r²SCAN+rVV10 predicts that a Bi monomer on Cu(111) has a d(ad–Cu), shortest, most stable site of 2.60 Å, an adatom z coordinate at its ground-state site, with the clean surface's topmost atom at z = 0 of 2.10 Å, a Bader charge at the most stable site of 0.14 e, an absolute Hirshfeld spin moment of the adatom at its most stable site of 0.00 μB and an energy in the hcp hollow less that in the fcc hollow of 0.023 eV.